DFT results

GeP2H2 (space group Fdd2, no. 43); r2SCAN meta-GGA; formation energy: 0.01 eV/atom
CoNiBe2 (space group Fm-3m, no. 225); DFT-LDA; formation energy: -0.47 eV/atom
ZnTh3P2N8 (space group P-3); r2SCAN meta-GGA; net magnetic moment: 0.00 μB/atom
LiMgCr2O7 (space group P1, no. 1); r2SCAN+U; volume: 12.0 Å³/atom